Calculated properties

When Sr$_{2}$MoAgO$_{6}$ [C2/m] is calculated with optB88-vdW (remark: doubtful: it relaxed to a cell whose proportions differ from the given one's by over 8%), the formation energy from the elements is -2.49 eV atom⁻¹.

We ran HSE06 on In$_{5}$Al$_{3}$As$_{4}$Sb$_{4}$ [R3m] and found that its formation energy from the elements is -0.31 eV atom⁻¹.

When LaAu4Al3 [P4/mmm] is calculated with PBEsol, the formation energy from the elements is -0.56 eV atom⁻¹.

When Fe6NO [R-3] is calculated with LDA (remark: doubtful: it includes the strain energy of another functional's geometry), the formation energy from the elements is -0.21 eV atom⁻¹.

We ran RPA@r²SCAN on Nb2Ni [Cmmm] (Cmmm order) and found that its formation energy from the elements is -0.01 eV atom⁻¹.

We ran MACE-MPA-0 (machine-learned potential) on Au$_{2}$CdSiSe$_{3}$Te [Cm] and found that its formation energy from the elements is -0.22 eV atom⁻¹.

We ran MACE-MPA-0 (machine-learned potential) on In$_{2}$CoNi$_{9}$ [P4/mmm] and found that its formation energy from the elements is -0.02 eV atom⁻¹.

When Pt$_{2}$Li [Fd$\bar{3}$m] is calculated with HSE06, the formation energy from the elements is -0.48 eV atom⁻¹.

We ran MS2 on Y$_{2}$Cu$_{2}$Se [P$\bar{6}$m2] (remark: doubtful: it includes the strain energy of another functional's geometry) and found that its formation energy from the elements is -0.87 eV atom⁻¹.

We ran OFR2 on BeSrCaFeO6 [F-43m] and found that its formation energy from the elements is -1.43 eV atom⁻¹.

When GePoTe [P2$_{1}$/m] is calculated with rev-vdW-DF2, the formation energy from the elements is 0.05 eV atom⁻¹.

We ran SG4 on La$_{4}$GeP$_{2}$Se [Imma] (remark: doubtful: it includes the strain energy of another functional's geometry) and found that its formation energy from the elements is -1.50 eV atom⁻¹.

When Hg$_{2}$Pb$_{4}$SeTe$_{5}$ [P3m1] is calculated with BEEF-vdW, the formation energy from the elements is -0.20 eV atom⁻¹.

We ran LDA on Pd6PTe2 [I4mm] (remark: doubtful: it includes the strain energy of another functional's geometry) and found that its formation energy from the elements is -0.24 eV atom⁻¹.

When AgZn$_{2}$AlTe$_{4}$ [I$\bar{4}$2m] is calculated with r²SCAN, the formation energy from the elements is -0.50 eV atom⁻¹.

We ran RPA@PBEsol on Fe$_{4}$SiGe$_{3}$ [Im$\bar{3}$m] (remark: doubtful: it includes the strain energy of another functional's geometry) and found that its formation energy from the elements is -0.01 eV atom⁻¹.